DFT results

PET-MAD-S 1.6 (machine-learned potential) run on Pd5InAs (P4/mmm), (001)-plane biaxial strain: +3% finished: energy relative to the unstrained cell = 15.79 meV/atom, mean in-plane stress, positive in tension = 4.785 GPa
MACE-MPA-0 (machine-learned potential) run on zinc-blende GaAs (F-43m), -1.5% biaxial strain in the (110) plane finished: energy relative to the unstrained cell = 4.491 meV/atom, mean in-plane stress, positive in tension = -2.069 GPa
r2SCAN run on trigonal tellurium (P3221), uniaxial [0001] strain of +1.2% finished: energy relative to the unstrained cell = 0.662 meV/atom, uniaxial stress, positive in tension = 0.477 GPa
PBE run on Mg4As2O9 (P-3c1), (0001)-plane biaxial strain: -2.4% finished: energy relative to the unstrained cell = 14.00 meV/atom, mean in-plane stress, positive in tension = -9.507 GPa
LDA run on bismuth telluride (Bi2Te3) (R-3m), (0001)-plane biaxial strain: -0.75% finished: energy relative to the unstrained cell = 0.820 meV/atom, mean in-plane stress, positive in tension = -0.542 GPa
PET-OMAD-S (machine-learned potential) run on alpha-gallium oxide (R-3c), uniaxial [11-20] strain of -2.4% finished: energy relative to the unstrained cell = 4.823 meV/atom, uniaxial stress, positive in tension = -6.539 GPa
r2SCAN+SOC run on iridium oxide (IrO2), freestanding sheet, both in-plane lattice constants changed by +2% (remark: doubtful) finished: energy relative to the unstrained cell = 14.02 meV/atom
PET-OMAD-S (machine-learned potential) run on CaF2 (Fm-3m), +1.5% uniaxial strain along [110] finished: energy relative to the unstrained cell = 0.952 meV/atom, uniaxial stress, positive in tension = 1.513 GPa
PET-OMat-S (machine-learned potential) run on EuYRu4Al6 (P6/mmm), strained +0.75% in shear between [1-100] and [0001] finished: energy relative to the unstrained cell = 0.191 meV/atom, shear stress = 0.466 GPa
r2SCAN run on SnSSe (Cc), uniaxial [010] strain of +0.8% finished: energy relative to the unstrained cell = 0.022 meV/atom, uniaxial stress, positive in tension = 0.076 GPa
PBEsol run on Ca4GeN4 (P21/c), (010)-plane biaxial strain: +3% finished: energy relative to the unstrained cell = 15.48 meV/atom, mean in-plane stress, positive in tension = 5.184 GPa
rigid-ion Morse (force field) run on BaSr2Sn3O9 (P4/mmm), +1.6% biaxial strain in (001), no Poisson relaxation finished: energy relative to the unstrained cell = 7.660 meV/atom, mean in-plane stress, positive in tension = 5.372 GPa
GFN1-xTB (tight binding) run on SbB7N8 (Cm), uniaxial [010] strain of +1.5% finished: energy relative to the unstrained cell = 4.865 meV/atom, uniaxial stress, positive in tension = 9.363 GPa
GFN1-xTB (tight binding) run on Ge5Si (Imm2), (001)-plane biaxial strain: +0.5% finished: energy relative to the unstrained cell = 0.385 meV/atom, mean in-plane stress, positive in tension = 0.523 GPa
PET-OMat-S (machine-learned potential) run on Co3Ge2S2 (R-3m), uniaxial [0001] strain of +1.2% finished: energy relative to the unstrained cell = 1.063 meV/atom, uniaxial stress, positive in tension = 2.007 GPa
MACE-MPA-0 (machine-learned potential) run on CaIn2 (P63/mmc), +2.4% biaxial strain in (0001), no Poisson relaxation finished: energy relative to the unstrained cell = 8.786 meV/atom, mean in-plane stress, positive in tension = 1.996 GPa
LDA run on Mg2CdZnO4 (P3m1), (11-20)-plane biaxial strain: +2.4% finished: energy relative to the unstrained cell = 7.267 meV/atom, mean in-plane stress, positive in tension = 4.031 GPa
PBEsol run on Ga3PAsSb (Imm2), uniaxial [001] strain of +2.4%, laterally clamped finished: energy relative to the unstrained cell = 4.060 meV/atom, uniaxial stress, positive in tension = 2.433 GPa
CHGNet 0.3.0 (machine-learned potential) run on K3NaCr2O8 (P-3m1), (10-10)-plane biaxial strain: +1% finished: energy relative to the unstrained cell = -1.610 meV/atom, mean in-plane stress, positive in tension = -0.341 GPa
PBEsol run on KCdSb (P4/nmm), (001)-plane biaxial strain: -3% finished: energy relative to the unstrained cell = 10.75 meV/atom, mean in-plane stress, positive in tension = -1.748 GPa
PBE+D3(BJ) run on In2GaAlN4 (I-4), strained +4.5% in shear between [100] and [001] finished: energy relative to the unstrained cell = 9.632 meV/atom, shear stress = 5.167 GPa
PET-OMAD-S (machine-learned potential) run on ScTeCl, freestanding sheet, uniaxially strained by -2% along a shortest lattice vector finished: energy relative to the unstrained cell = 0.837 meV/atom, uniaxial stress, positive in tension = -0.310 N/m
SevenNet-l3i5 (machine-learned potential) run on Ga3PAs2 (Cm), uniaxial [001] strain of +2.4% finished: energy relative to the unstrained cell = 3.127 meV/atom, uniaxial stress, positive in tension = 1.881 GPa
PET-OMat-S (machine-learned potential) run on In3Al4P3As4 (R3m), uniaxial [0001] strain of +1.6%, laterally clamped finished: energy relative to the unstrained cell = 2.469 meV/atom, uniaxial stress, positive in tension = 1.968 GPa